| formula | space group | functional | calculated band gap [eV] |
|---|---|---|---|
| SrCa2H6 | Pnma | HSE06 | 4.03 |
| ScGa2N3 | P3m1 | r2SCAN | 0.00 |
| InGaSe | C2/m | r2SCAN+rVV10 | 0.00 |
| Pt2IrO6 | P2_1/c | r2SCAN | 0.00 |
| BaMnFe4O8 | P-31m | HSE06 | 3.39 |
| BaCa2(AsO4)2 | R-3 | HSE06 | 5.99 |
| La2Re3O9 | P6_3/m | HSE06 | 2.53 |
| Zn3TeS2 | P31 | DD-RSH-CAM with spin-orbit coupling | 2.84 |
| MgScSbO5 | P2_1/c | r2SCAN+rVV10 | 4.14 |
| NaCl-type CrSe | - | HSE06 | 0.00 |
| Sc2CSe | R-3m | HSE06 | 0.00 |
| Ge2SiS6 | I2_12_12_1 | r2SCAN+rVV10 | 2.98 |